Computed values

Q: What does PET-OMat-S (machine-learned potential) give for hexagonal CuCa₂S₃ in P-6, no. 174 (remark: without LO-TO splitting)?
A: The highest optical phonon frequency at Γ is 329 cm-1.

Q: What does MACE-MPA-0+D3(BJ) (machine-learned potential) give for trigonal Al₄GaInN₆ in P3m1, no. 156?
A: The single-crystal elastic constant C44 is 67.81 GPa.